DFT results

| formula | case | functional | remark | ⁶⁷Zn quadrupole coupling C_Q (eQV_zz/h) [MHz] | asymmetry η_Q of the quadrupole coupling tensor |
|---|---|---|---|---|---|
| a-InGaZnO4 (low density, 4.75 g/cc) | Zn atom (neighbours O at 1.91, 1.94 and 2.21 Å; H at 1.55 Å; nearest metal Zn at 2.77 Å; 1.55 Å from the defect) at an O vacancy holding one H (charge -1; as H on metal; the missing O was bonded to 2 In and 1 Zn; nearest metals In at 2.1 Å, In at 2.1 Å, Zn at 2.2 Å, Zn at 2.7 Å and Zn at 3.6 Å) | HSE06 on r2SCAN geometries | such values missed their lab check; a learned potential made the glass; metals trap two of the electrons, and in HSE06 such forms are almost never as stable as charge +1 | 37.3 | 0.82 |